Calculated properties

Task: estimate the r²SCAN+U result for Zn3Co2Fe12O24 (space group Imm2).
Answer: electron mass (along a) 2.9 m_e

Task: estimate the r²SCAN result for Cs3SmSb2O6 (space group P-3m1).
Answer: electron mass (in the ab plane) 1.2 m_e and electron mass (along c) 8.4 m_e